Simulation summary

ordered Ga0.125Al0.875N (space group Cm), Sb_Al, ordered compound, not a random alloy, Wyckoff site 4b, 4 × N at d_avg = 1.89 Å by r²SCAN -> local moment on the Sb atom (charge -1, in its PAW sphere) 0.18 μB